1. P213 PtAl(110) on R-3 Ba2BiSbO6(11-20): r²SCAN+rVV10 shortest distance across 1.72 Å, interface dipole 0.725 eV
2. InI(111)/tetragonal BaTiO3(110) stack: r²SCAN+rVV10 with HSE06 band edges valence offset (film less substrate) 2.96 eV, conduction offset (film less substrate) 1.09 eV
3. Na(110)/Ca2Nb2O7(110) interface: r²SCAN+rVV10 shortest distance across 2.19 Å, interface dipole -0.373 eV
4. InSbS3(001)/SrTiO3(100) stack: r²SCAN+rVV10 with HSE06 band edges valence offset (film less substrate) 0.407 eV, conduction offset (film less substrate) -0.776 eV
5. NdGa2(0001)/ScAl3N4(010) [wurtzite (11-20)] interface, coincidence cell 2: r²SCAN+rVV10 (remark: this method failed a lab check: work of separation) work of separation 1.88 J/m²
6. Ag(100)/RbCl(100) interface: r²SCAN+rVV10 (remark: this method failed a lab check: work of separation) work of separation 0.343 J/m²
7. Pbca PdS2(001) on Cmc21 BaZnF4(010): r²SCAN+rVV10 work of separation 0.312 J/m², shortest distance across 2.80 Å, interface dipole 0.130 eV
8. Ag(111)/Ba5Sb4(201) interface, coincidence cell 2: r²SCAN+rVV10 (remark: this method failed a lab check: work of separation) work of separation 1.20 J/m²
9. ZnO/Mg0.3125Cd0.1875Zn0.5O heterostructure, (10−10) orientation, at the in-plane lattice constant of In0.3125Ga0.6875N: HSE06 + SOC electron barrier from the first layer into the second 0.0733 eV, computed first layer's gap 2.35 eV, computed second layer's gap 2.65 eV
10. LuIr2(111) contact to rhombohedral InSe(0001): r²SCAN+rVV10 with HSE06 band edges (remark: this method failed a lab check: a barrier's change between two metals on one substrate) electron barrier 0.561 eV, hole barrier 0.562 eV
11. MgWO4(010)/Ca3SnO(100) interface: r²SCAN+rVV10 work of separation 1.08 J/m², shortest distance across 2.01 Å, interface dipole 1.44 eV
12. Zr5GaSn3 intermetallic in P63/mcm, (0001) face: r²SCAN surface energy 1.7 J/m²
13. Fm-3m Al(110) on Pm-3m TlCl(110): r²SCAN+rVV10 shortest distance across 2.33 Å, interface dipole 0.437 eV
14. NaNb0.5Ta0.5O3/KNb0.5Ta0.5O3 heterostructure, (001) orientation, at the in-plane lattice constant of SrTiO3: a dielectric-dependent hybrid + SOC (remark: this method failed a lab check: barrier for electrons) electron barrier from the first layer into the second -0.455 eV
15. Zn0.5Mg0.5Se/MgSe on InP(001): HSE06 + SOC electron barrier from the first layer into the second 0.260 eV, hole barrier from the first layer into the second 0.500 eV, computed first layer's gap 2.76 eV, computed second layer's gap 3.52 eV
16. tetragonal MoO2(101) contact to Ta2O5(100): r²SCAN+rVV10 with HSE06 band edges (remark: this method failed a lab check: a barrier's change between two metals on one substrate) electron barrier 1.28 eV, hole barrier 3.41 eV
17. Al0.1875Ga0.8125N/In0.1875Al0.625Ga0.1875N on Al0.1875Ga0.8125N(0001): HSE06 + SOC (remark: this method failed a lab check: barrier for holes) hole barrier from the first layer into the second 0.127 eV
18. HfTa3C4 in Pm-3m: r²SCAN bulk modulus 316 GPa
19. I4/mmm Gd2BiO2(001) on I41/a SrZnF4(001): r²SCAN+rVV10 with HSE06 band edges (remark: this method failed a lab check: a barrier's change between two metals on one substrate; 4f levels left out) electron barrier 2.09 eV, hole barrier 5.57 eV
20. AlBN2 on GaN: r²SCAN with hybrid band edges (remark: a learned potential made the glass; this method failed a lab check: barrier for electrons) electron barrier 1.97 eV
21. K2PtS2(001)/triclinic HfZrO4(001) [baddeleyite (001)] stack: r²SCAN+rVV10 with HSE06 band edges valence offset (film less substrate) 2.94 eV, conduction offset (film less substrate) -0.0245 eV
22. Im-3m Na(110) on P21/c LaVO4(001): r²SCAN+rVV10 shortest distance across 2.32 Å, interface dipole -1.02 eV
23. Ba2NF(10-14)/MoSe2(0001) interface: r²SCAN+rVV10 work of separation 0.609 J/m², shortest distance across 3.37 Å, interface dipole -2.03 eV
24. TaC(100)/Ga2AsP(100) [zincblende (110)] interface, coincidence cell 3: r²SCAN+rVV10 shortest distance across 2.24 Å, interface dipole -1.12 eV